Simulation summary

compound, case, method, remark, result
amorphous HfO2 film surface with an areal OH density of 6.7/nm², "HfCl4 adsorbed on a full inhibitor layer of acetylacetone (enol) (bound by Hacac + OH* → C5H7O2* + H2O; 3.3 per nm²), 1.19 nm² cell", transition-state theory on HSE06-D3(BJ)//r²SCAN+rVV10, "not checked against measurements; one patch of a glass that a learned potential made; the adsorbed precursor has a lower state, perhaps behind a barrier; with estimated vibrations", Arrhenius activation energy of molecular desorption at 250 °C 0.74 eV; log10 of the rate coefficient for molecular desorption in s⁻¹ at 150 °C 9.4; log10 of the rate coefficient for molecular desorption in s⁻¹ at 250 °C 11.1; log10 of the rate coefficient for molecular desorption in s⁻¹ at 350 °C 12.2
clean TiN(100), "reaction [C11H19O2]* + Ru(tmm)(CO)3 → [C11H19O2]Ru(tmm)(CO)2* + CO (Ru(tmm)(CO)3 = tricarbonyl(trimethylenemethane)ruthenium) at a full inhibitor layer of 2,2,6,6-tetramethyl-3,5-heptanedione (enol) (bound by Hthd → C11H19O2* + ½ H2; 1.7 per nm²), 1.78 nm² cell, gas at 10 Pa", transition-state theory on r²SCAN+rVV10, "not checked against measurements; from a constrained structure, not a true saddle; with estimated vibrations", "log10 of the prefactor of the reaction from the adsorbed state in s⁻¹ at 250 °C 11.3; lg(k/s⁻¹) for the reaction starting from the adsorbed state, 250 °C -29.7"